Computed values

crystal  system  functional  remark  C_Q(⁷¹Ga) [MHz]  asymmetry parameter of the nuclear quadrupole interaction
a-InGaZnO4 obtained at a quenching rate of 270 K ps⁻¹  Ga atom (bonded to 4 O; 3.35 Å from the defect) at an O vacancy (charge +2; the missing O was bonded to 2 In, 1 Ga and 1 Zn; nearest metals In at 2.3 Å, Zn at 2.5 Å, In at 3.0 Å, Ga at 3.3 Å and Ga at 3.4 Å)  r2SCAN  such values missed their lab check; a learned potential made the glass; includes a lasting rearrangement of the glass  26.6  0.29